Q: What does r2SCAN+rVV10 give for β-cesium lead iodide dibromide?
A: The computed minimum direct energy gap is 1.88 eV and the computed electronic band gap Eg with SOC included is 1.01 eV.